Simulation summary

We ran r2SCAN ΔSCF on r2SCAN+rVV10 geometries on a C atom (in C6H19AlN3; bonded to 3 H and N; C-N 1.44 Å; one of 4 alike) of reacted Al(NMe2)3 (turned into C6H19AlN3 (with H from the slab, on O)) on SiO₂(101) (α-cristobalite, single SiOH: 4.9 nm⁻²) (coverage 0.61 per nm²) (remark: not checked against measurements; other products may be lower) and found that its core-level C 1s binding-energy shift (relative to C bonded to 3 H and N in gaseous Al(NMe2)3) is 0.14 eV, its initial-state part of the C 1s shift (relative to C bonded to 3 H and N in gaseous Al(NMe2)3) is 0.62 eV and its final-state (screening) part of the C 1s shift (relative to C bonded to 3 H and N in gaseous Al(NMe2)3) is -0.48 eV.